Calculated properties

At the DFT-PBEsol level, Pb3SiSn4 (Cm) shows an atomic volume of 35 Å³/atom.
At the DFT-r2SCAN level, the hexagonal zinc sulphide(10-10) surface (10.0 Å thin film) shows an ionization potential (IP) of 6.3 eV. In experiments on ZnS (phase not stated), the ionisation energy is 7.5 eV (photothreshold).
According to DFT-PBEsol, a substitutional Cr impurity at the Fe site in AlInCo4Fe2 (R-3m) (x_Cr = 25%) has a cell spin magnetic moment of 18.13 Bohr magnetons and a maximum spin magnetic moment on a single atom of 2.743 Bohr magnetons.
According to DFT (LDA), a substitutional Hf impurity at the Nb site in ordered Ta0.5Nb0.5C (R-3m) (on 1 of 7 sublattice sites) has a ΔE_sub of -1.0 eV.